Calculations on amorphous Si70Al30 oxynitride with 26% N with DFT-r2SCAN (remark: a learned potential made the glass) yield a static relative permittivity εr of 6.17.
Calculations on non-crystalline Ge₁₆Sb₉Se₅₉Te₁₆ with r²SCAN with HSE06's shift (remark: a learned potential made the glass) yield a refractive index at a wavelength of 1550 nm of 2.933.
With r²SCAN with HSE06's shift, we obtain for non-crystalline Si₀.₈₉Zr₀.₁₁O₁.₄₅₅N₀.₃₆₄ (remark: a learned potential made the glass) a calculated optical band gap (Tauc) of 4.53 eV and a refractive index at a wavelength of 633 nm of 1.682.
With r²SCAN with HSE06's shift, we obtain for amorphous Ge15P10Se40Te35 (remark: a learned potential made the glass) a refractive index at a wavelength of 1550 nm of 3.148.
With DFT-r2SCAN, we obtain for non-crystalline Sb₂₆Ge₁₈S₅₆ (remark: a learned potential made the glass) a static relative permittivity εr of 14.9.
Calculations on amorphous Si30Te50S20 with r²SCAN+rVV10 (remark: a learned potential made the glass) yield a density ρ of 3.851 g/cm^3, a tensile modulus of 13.5 GPa, a ⟨CN⟩ of 2.62, an average nearest-neighbor bond length of 2.436 Å and an energy of formation of -0.165 eV atom⁻¹.
Calculations on non-crystalline C₈₇Si₁₃ (mass density 3.067 g cm⁻³) with r²SCAN+rVV10 (remark: a learned potential made the glass) yield a tensile modulus of 509 GPa, a ⟨CN⟩ of 3.77, an average nearest-neighbor bond length of 1.638 Å, an energy of formation of 0.602 eV atom⁻¹ and a pressure (p) of 4.7 GPa.
Calculations on non-crystalline 57.5Nb₂O₅–42.5GeO₂ (mol%) with DFT-r2SCAN (remark: a learned potential made the glass) yield a static relative permittivity εr of 16.0.